DFT results

[r2SCAN] zinc-blende InN, under biaxial strain of -4.5% in the (001) plane: elastic strain energy = 31.37 meV per atom, mean biaxial stress (tension positive) = -7.417 GPa
[PBE] Au1 Li1 O1 (No. 70), under uniaxial strain of -0.75% in the [100] direction: elastic strain energy = 0.185 meV per atom, longitudinal stress in uniaxial tension (+) or compression (−) = -0.584 GPa
[Tersoff (force field)] Ge3 Si7 (No. 44), under biaxial strain of +1.5% in the (001) plane: elastic strain energy = 4.208 meV per atom, mean biaxial stress (tension positive) = 2.135 GPa
[GFN1-xTB (tight binding)] Ge6 Pb1 Si1 (No. 38), under uniaxial strain of +0.8% in the [010] direction: elastic strain energy = 0.355 meV per atom, longitudinal stress in uniaxial tension (+) or compression (−) = 0.547 GPa
[r2SCAN] Ga1 O6 Sc3 (No. 146), +1% biaxial (0001) strain at constant perpendicular cell length: elastic strain energy = 3.142 meV per atom, mean biaxial stress (tension positive) = 4.839 GPa
[rVV10] Mo2 Se1 Te3 (No. 156), ε = +2% along [0001], all other strain components zero: elastic strain energy = 1.445 meV per atom, longitudinal stress in uniaxial tension (+) or compression (−) = 0.870 GPa
[PET-OMat-S (machine-learned potential)] SiGe (P-3m1), -3% uniaxial strain along [0001]: elastic strain energy = 9.904 meV per atom, longitudinal stress in uniaxial tension (+) or compression (−) = -4.816 GPa
[PET-OMAD-S (machine-learned potential)] ReMoO6 (P21/m), +6.75% shear strain between [001] and [010] (remark: doubtful): elastic strain energy = 38.46 meV per atom, shearing stress (τ) = 13.58 GPa
[SCAN] wurtzite AlSb, under +1.5% shear between [11-20] and [0001]: elastic strain energy = 0.537 meV per atom, shearing stress (τ) = 0.389 GPa
[MACE-MPA-0 (machine-learned potential)] SnGe2SiO8 (Pmmm), +0.75% biaxial strain in the (001) plane: elastic strain energy = 2.166 meV per atom, mean biaxial stress (tension positive) = 4.543 GPa
[PBE+D3(BJ)] Bi1 S3 Sb1 (No. 160), under uniaxial strain of -3% in the [1-100] direction: elastic strain energy = 5.289 meV per atom, longitudinal stress in uniaxial tension (+) or compression (−) = -2.196 GPa
[PET-OMAD-S (machine-learned potential)] Ir2 Ni1 Pt1 Si4 (No. 6), under biaxial strain of -0.8% in the (100) plane: elastic strain energy = 1.866 meV per atom, mean biaxial stress (tension positive) = -2.664 GPa
[Tersoff (force field)] Ge3 Si2 (No. 166), under biaxial strain of +2.4% in the (0001) plane: elastic strain energy = 14.60 meV per atom, mean biaxial stress (tension positive) = 4.365 GPa
[PBE] O2 Ti1 (No. 152), under uniaxial strain of -1.5% in the [0001] direction: elastic strain energy = 0.644 meV per atom, longitudinal stress in uniaxial tension (+) or compression (−) = -0.657 GPa
[PET-OMat-S (machine-learned potential)] C1 Mg3 Te1 (No. 221), under biaxial strain of +0.8% in the (001) plane: elastic strain energy = 0.962 meV per atom, mean biaxial stress (tension positive) = 1.038 GPa
[WC] Al1 In1 N2 (No. 156), under biaxial strain of +0.8% in the (0001) plane: elastic strain energy = 1.594 meV per atom, mean biaxial stress (tension positive) = 2.401 GPa
[PET-OMat-S (machine-learned potential)] delta′-NbN (No. 194), under biaxial strain of -0.5% in the (0001) plane: elastic strain energy = 1.140 meV per atom, mean biaxial stress (tension positive) = -3.369 GPa
[PET-MAD-S 1.6 (machine-learned potential)] pseudobrookite MgTi2O5, under biaxial strain of +1% in the (001) plane: elastic strain energy = 2.449 meV per atom, mean biaxial stress (tension positive) = 3.410 GPa
[PET-MAD-S 1.6 (machine-learned potential)] Ir2 Si2 Zn1 (No. 164), +1.5% biaxial (0001) strain at constant perpendicular cell length: elastic strain energy = 8.437 meV per atom, mean biaxial stress (tension positive) = 5.921 GPa
[PBE] As1 Ga1 In1 P1 (No. 8), +3% biaxial (001) strain at constant perpendicular cell length: elastic strain energy = 17.84 meV per atom, mean biaxial stress (tension positive) = 3.619 GPa
[PBE+D3(BJ)] laitakarite (Bi4Se3), +3% biaxial (11-20) strain at constant perpendicular cell length: elastic strain energy = 14.06 meV per atom, mean biaxial stress (tension positive) = 2.330 GPa
[MACE-MPA-0 (machine-learned potential)] Ag3 In2 Sn1 (No. 123), under uniaxial strain of +1.5% in the [100] direction: elastic strain energy = 0.318 meV per atom, longitudinal stress in uniaxial tension (+) or compression (−) = 0.304 GPa
[PBE] Cd5 Hg2 Se1 Te6 (No. 44), under biaxial strain of +2% in the (001) plane: elastic strain energy = 3.030 meV per atom, mean biaxial stress (tension positive) = 0.692 GPa
[MACE-MPA-0 (machine-learned potential)] O6 Sn2 Ti1 Zr1 (No. 25), under uniaxial strain of +3% in the [001] direction: elastic strain energy = 1.218 meV per atom, longitudinal stress in uniaxial tension (+) or compression (−) = 0.898 GPa